DFT results

Task: estimate the GGA-PBE result for the (100) surface of Nb2CN (space group C2/m) (20.0 Å film).
Answer: avg. NN distance r_NN 2.170 angstrom, film thickness measured between the outermost atomic centers 18.08 angstrom and closest atom–atom distance 2.034 angstrom

Task: estimate the SevenNet-l3i5 (machine-learned potential) result for a F_O center in GeN₂OSi (space group #9) (1/6 substitution).
Answer: energy of substitution 0.83 eV

Q: What does GGA-PBE give for a Zr_W center (next to 6 Ge and 4 Si) in GeSiW (space group #59) (1/8 substitution)?
A: The average DOS within approximately ±0.4 eV of the Fermi level is 0.255 states/eV per atom.

Q: What does PW91 give for a neutral Se_W center in a sheet of Se₂W (36 atoms/cell)?
A: The VBM depth below vacuum is 4.79 eV.

Task: estimate the HSE06@PBE result for HfO₄Zr (space group #115).
Answer: calculated max. energy gap near E_F 6.301 eV and calculated gap between the highest occupied and lowest unoccupied levels 6.301 eV

Task: estimate the PET-MAD-S 1.6 (machine-learned potential) result for P substituting for Sn (next to 1 Si and 3 Sn) in Sn2Si3 (space group C2/m) (1 in 12).
Answer: energy of substitution -0.63 eV

Q: What does GGA-PBE give for InS₂Se₂Ta(001) surface (space group #14) (slab thickness = 6.3 Å)?
A: The VBM depth below vacuum is 5.72 eV.

Q: What does PBE+D3(BJ) give for monoclinic Li₂O₄S(001) surface (slab thickness = 8.0 Å)?
A: The E_surf is 0.48 J/m².

Q: What does GGA-PBEsol give for antifluorite Na₂O(111) surface (slab thickness = 16.0 Å)?
A: The calculated lowest direct band-gap energy E_dir is 1.695 eV.

Task: estimate the GGA-PBEsol result for a neutral Hᵢ center in LuO₇ScSi₂ (space group #5) (33 atoms/cell) (remark: doubtful).
Answer: total spin moment m_s of the cell 0.926 Bohr magnetons

Q: What does optB88-vdW give for a Sn_Al center in Al₂CNTi₄ (space group #164) (1/8 substitution) (remark: doubtful: it includes the strain energy of another functional's geometry)?
A: The energy of substitution is 0.07 eV.

Q: What does rSCAN give for a (010) film of CoB (about 11 Å thick)?
A: The calculated band gap E_g is 0.00 eV.

Task: estimate the HSE06@PBE result for a sheet of Bi2Sb2Se3Te3 (space group Cm) (1 layer) (remark: doubtful).
Answer: EA 4.61 eV

Task: estimate the GGA-PBEsol result for a (11-20)-oriented slab of Bi (film thickness ~9 Å).
Answer: electron work function 4.02 eV

Q: What does LDA give for Ge₃PdPt₅(010) surface (space group #38) (slab thickness = 11.8 Å)?
A: The electron work function is 5.43 eV.

Q: What does BLYP give for AlCu₂F₈In (space group #71)?
A: The largest single-site spin moment (m_max) is 0.083 Bohr magnetons.